Simulation summary

| formula | system | functional | remark | result |
|---|---|---|---|---|
| gaseous RuF2 | - | PBE0-D3(BJ) | spin-orbit coupling is treated only roughly | total dipole moment 0.00 D; E_HOMO -7.98 eV; computed HOMO–LUMO gap 4.25 eV; zero-point energy (ZPE) 9.3 kJ/mol; S°_298 269 J/(mol K); strongest infrared absorption peak, harmonic wavenumber 679 cm^-1 |
| a 2-atom Pt cluster on bare Si(100), with buckled dimers (p(2×2)) | lowest form found, including any reaction with the surface | DFT (PBEsol) | the same calculation in r2SCAN+rVV10 missed its lab check; it reacts with the surface, and a lower structure may well be missing | E/atom above the bulk metal 0.25 eV |